Calculated properties

1. 4H-SiC(0001) surface with each topmost Si atom terminated by one OH group, band of the O-H stretch of hydrogen-bonded OH bonded to Si (the highest in wavenumber of 3 such; one mode per cell) at the reacting site after the step O-H* + Hf(NMe2)4 → O-Hf(NMe2)3* + HNMe2, cell covering 1.0 square nanometres: rev-vdW-DF2 (remark: an idealized termination; the product may have lower forms) harmonic frequency 3485 cm^-1
2. orthorhombic Mo1 N1 (Pnma), Zn diffusion via vacancies, substituting for Mo, with an Mo vacancy partner, cell setting b < c < a: optB86b-vdW on r²SCAN geometries (remark: the same calculation in r2SCAN missed its lab check; the perfect host can distort, which makes this less sure; a structure wasn't relaxed in its final electronic state) Q at fixed vacancy concentration 2.91 eV
3. unpassivated MgO(100) surface, ligand transfer O* + Hacnac → O-H* + acnac* (acnac = 4-iminopent-2-en-2-olate), which hands acnac to a top Mg atom (originally bonded to 5 O), simulation cell with a 1.41 nm² cross-section parallel to the surface: transition-state theory on HSE06-D3(BJ)//r²SCAN+rVV10 (remark: not checked against measurements; the ligand ends on another atom) base-10 logarithm of the forward rate constant in s⁻¹ at 150 °C, with the adsorbed state as the initial state 10.0, base-10 logarithm of the forward rate constant in s⁻¹ at 250 °C, with the adsorbed state as the initial state 10.6, base-10 logarithm of the forward rate constant in s⁻¹ at 350 °C, with the adsorbed state as the initial state 10.9
4. single Mn atom adsorbed on Au(111): r²SCAN+rVV10 energy change on exchange with a surface atom -0.547 eV
5. product-side complex on the gas-phase ligand-exchange pathway from RhF₆ + TiCl₄ to RhClF₅ + TiCl₃F, S = 3/2: ωB97X-D3(BJ) S − S(separated reactants) at 298 K and 1 bar -138.9 J/(mol K), additional inter-reactant F–Cl bond distance 4.09 angstrom, Mayer bond order (MBO) of the additional F–Cl bond linking the reactants 0.15, length of the shorter additional bond between the reactants (F-Ti) 2.07 angstrom, MBO(F–Ti) for the shorter additional inter-reactant bond 0.32, d(F–Ti) of the longer extra bond linking the two reactants 2.13 angstrom
6. hexagonal GaN, Rh on the Ga site, charge -1, spin 3/2, about C3v symmetry, nucleus: Ga with 4 N at 1.90 to 1.96 Å, 3.2 Å from the atom with the most spin, mean of 3 alike: r²SCAN on HSE06 geometries (remark: the isotropic part lacks core polarization; in a test radical the isotropic part was over 25% off the all-electron value) ⁶⁹Ga isotropic hyperfine coupling -1.97 MHz, ⁶⁹Ga anisotropic hyperfine parameter b (A∥ = a + 2b) -0.59 MHz
7. gas-phase dissociative ionization e⁻ + NbCl4(NEtMe) → NbCl4⁺ + NEtMe + 2 e⁻: r²SCAN-D4//ωB97X-D3(BJ) (remark: not checked against measurements) 0 K thermochemical threshold energy 10.05 eV
8. reaction Ni(iPr-amd)2* → Ni(CH3CH(CH2)NC(CH3)NCH(CH3)CH3)(iPr-amd)* + H* on Al/Ni-terminated NiAl(110) precovered with 8.5 H per nm², 1.64 nm² cell, iPr-amd: N,N'-diisopropylacetamidinate: harmonic transition-state theory on optB88-vdW//rev-vdW-DF2 (remark: the same calculation in rev-vdW-DF2 missed its lab check on clean surfaces' barriers; the barrier may be too low, as DFT didn't follow the whole path; may be too fast, as any rise to the separated fragments isn't counted) 200 °C forward rate constant, log10(k/s⁻¹) 1.1, 300 °C forward rate constant, log10(k/s⁻¹) 3.1, 400 °C forward rate constant, log10(k/s⁻¹) 4.5
9. cubic diamond (C), complex of S on a lattice site and B on a lattice site, ground-state configuration in each charge state: DD-r²SCAN Ω_rel at q = 0 9.4 Å^3, biaxial strain coefficient of the defect formation energy ((001) plane, tensile positive), lowest value over all orientations, charge state 0 -594 meV/%, biaxial strain coefficient of the defect formation energy ((001) plane, tensile positive), highest value over all orientations, charge state 0 -442 meV/%, strain derivative of the defect formation energy for uniaxial stress along [110] (tensile strain positive), charge state 0, minimum over defect orientations -353 meV/%, dE_f/dε for uniaxial stress ∥ [110] (ε > 0 in tension, q = 0, max. over orientations) -208 meV/%
10. cubic Co1 Si2 (Fm3̄m), B in an interstitial position, most stable site, B takes a site of Co and pushes that atom out, B next to 8 Si, host Co displaced off the lattice sites, B taken from α-rhombohedral B: r²SCAN+rVV10 on rescaled r²SCAN geometries (remark: not checked against measurements; the lowest interstitial has a host atom off its site, which may take a high barrier to reach; in the undisturbed crystal it would dissolve less, bind to vacancies much more strongly and perhaps move faster) energy of solution ΔE_sol (ZPE not included) 0.69 eV
11. cleavage of the Si–Si bond in the Si cluster model Si(SiH₃)F₂-SiH₃ by aqueous OH⁻, plus 6 explicit H2O, etchant conc. 1 M, proceeding associatively: ωB97M-V/C-PCM//B3LYP-D4 (remark: this method missed its lab check; the change with temperature is unreliable; the vibrations don't confirm a saddle) log₁₀(k_TST/s⁻¹) per bond (80 °C, [etchant] = 1 M) 7.2
12. rock-salt PbSe (Fm-3m), interstitial Mo, with the pure elements as reservoirs: rev-vdW-DF2 with HSE06 band edges (remark: a lower state may be missing; not checked against measurements) formation energy with the Fermi level at midgap 3.14 eV, favored charge state for the Fermi level at the gap center 4 e